{"compound": "KTlPtF6", "space_group": "P-31c", "method": "r2SCAN", "number of electrons in occupied 3p states per K atom": 6.0, "K 3p-band center vs. VBM (occupied states) [eV]": -11.35, "number of electrons in occupied 6s states per Tl atom": 1.9, "Tl 6s-band center vs. VBM (occupied states) [eV]": -2.30, "number of electrons in occupied 6p states per Tl atom": 0.3, "Tl 6p-band center vs. VBM (occupied states) [eV]": -3.81}
{"compound": "TiSnS2", "space_group": "P3m1, #156", "method": "r²SCAN+rVV10", "number of electrons in occupied 3d states per Ti atom": 2.8, "occupied Ti 3d band centre relative to EF [eV]": -3.37, "number of electrons in occupied 5s states per Sn atom": 1.7, "occupied Sn 5s band centre relative to EF [eV]": -6.47, "number of electrons in occupied 5p states per Sn atom": 2.0, "number of electrons in occupied 3p states per S atom": 4.6}
{"compound": "MgMn2O4", "space_group": "I41/amd, #141", "method": "r²SCAN+U", "number of electrons in occupied 3d states per Mn atom": 4.9, "Mn 3d-band center vs. VBM (occupied states) [eV]": -3.63, "number of electrons in occupied 2p states per O atom": 5.2, "O 2p-band center vs. VBM (occupied states) [eV]": -3.52}
{"compound": "Li2Cd3(SeO3)4", "space_group": "P-1, #2", "method": "r2SCAN", "number of electrons in occupied 4d states per Cd atom": 9.9, "Cd 4d-band center vs. VBM (occupied states) [eV]": -6.50, "number of electrons in occupied 4p states per Se atom": 2.1, "Se 4p-band center vs. VBM (occupied states) [eV]": -4.79, "number of electrons in occupied 2p states per O atom": 5.0, "O 2p-band center vs. VBM (occupied states) [eV]": -2.75}
{"compound": "BaAuGa3", "space_group": "Cmcm, #63", "method": "r2SCAN", "number of electrons in occupied 4p states per Ga atom": 2.3, "occupied Ga 4p band centre relative to EF [eV]": -3.11}
{"compound": "Ce4ThO9", "space_group": "I-4, #82", "method": "r²SCAN+U", "number of electrons in occupied 5f states per Th atom": 0.6, "occupied Th 5f band centre relative to EF [eV]": -3.50, "number of electrons in occupied 2p states per O atom": 4.7, "occupied O 2p band centre relative to EF [eV]": -3.76}
{"compound": "CuAs2Se", "space_group": "P3m1, #156", "method": "r²SCAN+rVV10", "number of electrons in occupied 3d states per Cu atom": 9.6, "occupied Cu 3d band centre relative to EF [eV]": -2.82, "number of electrons in occupied 4s states per As atom": 1.8, "occupied As 4s band centre relative to EF [eV]": -10.94, "number of electrons in occupied 4p states per As atom": 3.2, "number of electrons in occupied 4p states per Se atom": 4.7}
{"compound": "SrZn2AsN", "space_group": "Cmcm", "method": "r2SCAN", "number of electrons in occupied 3d states per Zn atom": 10, "Zn 3d-band center vs. VBM (occupied states) [eV]": -7.58, "number of electrons in occupied 4s states per As atom": 1.8, "As 4s-band center vs. VBM (occupied states) [eV]": -11.40, "number of electrons in occupied 4p states per As atom": 4.7, "As 4p-band center vs. VBM (occupied states) [eV]": -3.30}
{"compound": "SrCaIr2N2", "space_group": "P-4m2, #115", "method": "r2SCAN", "number of electrons in occupied 5d states per Ir atom": 7.7, "occupied Ir 5d band centre relative to EF [eV]": -2.58, "number of electrons in occupied 2p states per N atom": 4.3, "occupied N 2p band centre relative to EF [eV]": -5.01}
{"compound": "Bi4GeTe6S", "space_group": "P-3m1, #164", "method": "r²SCAN+rVV10", "number of electrons in occupied 6s states per Bi atom": 2.0, "Bi 6s-band center vs. VBM (occupied states) [eV]": -10.81, "number of electrons in occupied 6p states per Bi atom": 2.6, "number of electrons in occupied 4s states per Ge atom": 1.9, "Ge 4s-band center vs. VBM (occupied states) [eV]": -7.10, "number of electrons in occupied 4p states per Ge atom": 2.1}
{"compound": "Y8BSe3S4", "space_group": "R-3m", "method": "r2SCAN", "number of electrons in occupied 4d states per Y atom": 2.1, "number of electrons in occupied 2p states per B atom": 2.7, "occupied B 2p band centre relative to EF [eV]": -1.55, "number of electrons in occupied 4p states per Se atom": 4.6, "occupied Se 4p band centre relative to EF [eV]": -4.96, "number of electrons in occupied 3p states per S atom": 4.7}
{"compound": "Mg2Pd2Zn15", "space_group": "R-3m", "method": "r2SCAN", "number of electrons in occupied 4d states per Pd atom": 9.6, "occupied Pd 4d band centre relative to EF [eV]": -3.32, "number of electrons in occupied 3d states per Zn atom": 10, "occupied Zn 3d band centre relative to EF [eV]": -8.03}
{"compound": "La2CoGa7", "space_group": "P-4m2, #115", "method": "r2SCAN", "number of electrons in occupied 5d states per La atom": 2.2, "occupied La 5d band centre relative to EF [eV]": -2.68, "number of electrons in occupied 4f states per La atom": 0.2, "occupied La 4f band centre relative to EF [eV]": -1.65, "number of electrons in occupied 3d states per Co atom": 7.7, "occupied Co 3d band centre relative to EF [eV]": -2.59}
{"compound": "BaZnGe", "space_group": "P63/mmc, #194", "method": "r2SCAN", "number of electrons in occupied 5p states per Ba atom": 6.0, "occupied Ba 5p band centre relative to EF [eV]": -13.76, "number of electrons in occupied 3d states per Zn atom": 10, "occupied Zn 3d band centre relative to EF [eV]": -7.36, "number of electrons in occupied 4s states per Ge atom": 1.7, "occupied Ge 4s band centre relative to EF [eV]": -8.07}
{"compound": "C24H16Cl4I2N4O4Ru2", "space_group": "P-1, #2", "method": "r²SCAN+rVV10", "number of electrons in occupied 3p states per Cl atom": 5.5, "Cl 3p-band center vs. VBM (occupied states) [eV]": -1.91}
{"compound": "Ca2NiAtO6", "space_group": "P21/c", "method": "r²SCAN+U", "number of electrons in occupied 3d states per Ni atom": 8.2, "occupied Ni 3d band centre relative to EF [eV]": -3.04, "number of electrons in occupied 6p states per At atom": 1.8, "occupied At 6p band centre relative to EF [eV]": -6.25, "number of electrons in occupied 2p states per O atom": 5.1, "occupied O 2p band centre relative to EF [eV]": -2.76}
{"compound": "Sc2AgAuSn2", "space_group": "Pm, #6", "method": "r2SCAN", "number of electrons in occupied 3d states per Sc atom": 1.8, "occupied Sc 3d band centre relative to EF [eV]": -2.26, "number of electrons in occupied 4d states per Ag atom": 9.7, "occupied Ag 4d band centre relative to EF [eV]": -6.02, "number of electrons in occupied 5d states per Au atom": 9.5, "occupied Au 5d band centre relative to EF [eV]": -5.76}
{"compound": "TaRu2Zn", "space_group": "Fm-3m", "method": "r2SCAN", "number of electrons in occupied 5d states per Ta atom": 3.8, "occupied Ta 5d band centre relative to EF [eV]": -2.75, "number of electrons in occupied 4d states per Ru atom": 7.5, "occupied Ru 4d band centre relative to EF [eV]": -2.19, "number of electrons in occupied 3d states per Zn atom": 9.9, "occupied Zn 3d band centre relative to EF [eV]": -6.75}
{"compound": "Cs2Mn2Cl7", "space_group": "Cmmm, #65", "method": "r²SCAN+U+rVV10", "number of electrons in occupied 5p states per Cs atom": 6.0, "occupied Cs 5p band centre relative to EF [eV]": -7.33, "number of electrons in occupied 3d states per Mn atom": 5.1, "occupied Mn 3d band centre relative to EF [eV]": -3.89, "number of electrons in occupied 3p states per Cl atom": 5.6, "occupied Cl 3p band centre relative to EF [eV]": -2.48}
{"compound": "La4BiNSe2", "space_group": "Cmcm, #63", "method": "r²SCAN+rVV10", "number of electrons in occupied 6p states per Bi atom": 3.8, "occupied Bi 6p band centre relative to EF [eV]": -2.14, "number of electrons in occupied 2p states per N atom": 3.8, "occupied N 2p band centre relative to EF [eV]": -2.96, "number of electrons in occupied 4p states per Se atom": 4.5, "occupied Se 4p band centre relative to EF [eV]": -4.36}
{"compound": "RbTi5Se8", "space_group": "C2/m, #12", "method": "r2SCAN", "number of electrons in occupied 4p states per Rb atom": 6.0, "occupied Rb 4p band centre relative to EF [eV]": -12.12, "number of electrons in occupied 3d states per Ti atom": 2.8, "occupied Ti 3d band centre relative to EF [eV]": -2.57, "number of electrons in occupied 4p states per Se atom": 4.7, "occupied Se 4p band centre relative to EF [eV]": -3.65}
{"compound": "PdCu4Au3", "space_group": "Pmma, #51", "method": "r2SCAN", "number of electrons in occupied 4d states per Pd atom": 9.5, "occupied Pd 4d band centre relative to EF [eV]": -2.68, "number of electrons in occupied 3d states per Cu atom": 9.8, "occupied Cu 3d band centre relative to EF [eV]": -2.43, "number of electrons in occupied 5d states per Au atom": 9.7, "occupied Au 5d band centre relative to EF [eV]": -4.83}
{"compound": "VIrGe", "space_group": "P-6m2, #187", "method": "r2SCAN", "number of electrons in occupied 4p states per Ge atom": 2.9, "occupied Ge 4p band centre relative to EF [eV]": -4.51}
{"compound": "Cr4Rh4Ir5", "space_group": "I4/m, #87", "method": "r2SCAN", "number of electrons in occupied 3d states per Cr atom": 4.9, "occupied Cr 3d band centre relative to EF [eV]": -2.21, "number of electrons in occupied 4d states per Rh atom": 8.2, "occupied Rh 4d band centre relative to EF [eV]": -2.98, "number of electrons in occupied 5d states per Ir atom": 7.9, "occupied Ir 5d band centre relative to EF [eV]": -3.62}